DFT results

## InBP2 in R3m, neutral In-site vacancy, 28-atom simulation cell
DFT (PBEsol) results
mean outward shift of the defect site's first shell of neighbours: -0.413 Å
largest shift of a host atom: 0.606 Å

## Sn3Se2Te in P-3m1, neutral Se vacancy, 24-atom cell
DFT (PBEsol) results
mean outward shift of the defect site's first shell of neighbours: -0.092 Å
largest shift of a host atom: 0.164 Å

## Sn3Si5 in P-43m, neutral Sn antisite on the Si site (next to 1 Si and 3 Sn), 32-atom simulation cell
r2SCAN meta-GGA results
mean outward shift of the defect site's first shell of neighbours: 0.162 Å
largest shift of a host atom: 0.171 Å

## Na6PBi in P-6m2, neutral Na vacancy (11-fold site), 24-atom cell
DFT (PBEsol) results
mean outward shift of the defect site's first shell of neighbours: -0.105 Å
largest shift of a host atom: 0.505 Å

## Al4AsSb3 in I-42m, neutral Sb antisite on the Al site, 32-atom simulation cell
r2SCAN meta-GGA results
mean outward shift of the defect site's first shell of neighbours: 0.264 Å
largest shift of a host atom: 0.548 Å

## NaTiSi2O6 pyroxene in C2/c, neutral Ti-site vacancy, 40-atom simulation cell
DFT (PBE) results
mean outward shift of the defect site's first shell of neighbours: 0.147 Å
largest shift of a host atom: 0.652 Å

## MgCd2Hg3Te6 in P3m1, neutral Cd-site vacancy (site 2 of 2), 36-atom simulation cell
r2SCAN meta-GGA results
mean outward shift of the defect site's first shell of neighbours: -0.240 Å
largest shift of a host atom: 0.334 Å

## BiRuO3 in R3c, neutral O-site vacancy, 30-atom simulation cell
DFT (PBE) results
mean outward shift of the defect site's first shell of neighbours: -0.118 Å
largest shift of a host atom: 0.429 Å

## MgZnSn2O6 in R3, neutral Zn antisite on the Sn site (site 2 of 2), 40-atom simulation cell
DFT-LDA results
mean outward shift of the defect site's first shell of neighbours: -0.013 Å
largest shift of a host atom: 0.133 Å

## MgSb2O6 (magnesium antimonate) in P42/mnm, neutral Mg-site vacancy, 36-atom simulation cell
DFT (PBEsol) results
mean outward shift of the defect site's first shell of neighbours: 0.041 Å
largest shift of a host atom: 0.066 Å

## CdHgTe2 in P3m1, neutral Te-site vacancy (next to 1 Cd and 3 Hg), 36-atom simulation cell
DFT (PBEsol) results
mean outward shift of the defect site's first shell of neighbours: -0.396 Å
largest shift of a host atom: 0.850 Å

## Nb2RuPt in P4/mmm, neutral Ru antisite on the Nb site, 32-atom simulation cell
r2SCAN meta-GGA results
mean outward shift of the defect site's first shell of neighbours: -0.079 Å
largest shift of a host atom: 0.209 Å

## In2GaB3N3P3 in P31m, neutral Ga antisite on the In site, 36-atom simulation cell
DFT (PBE) results
mean outward shift of the defect site's first shell of neighbours: -0.129 Å
largest shift of a host atom: 0.130 Å

## In2Al2P3As in Amm2, neutral As antisite on the Al site (next to 4 P), 32-atom simulation cell
DFT (PBE) results
mean outward shift of the defect site's first shell of neighbours: 0.135 Å
largest shift of a host atom: 0.165 Å

## Sn2SSe2Te in P3m1, neutral S vacancy, 24-atom cell
PBE+D3(BJ) results
mean outward shift of the defect site's first shell of neighbours: -0.372 Å
largest shift of a host atom: 1.502 Å

## CdBe3S3Se in P3m1, neutral S vacancy (site 3 of 3), 32-atom cell
r2SCAN meta-GGA results
mean outward shift of the defect site's first shell of neighbours: 0.021 Å
largest shift of a host atom: 0.222 Å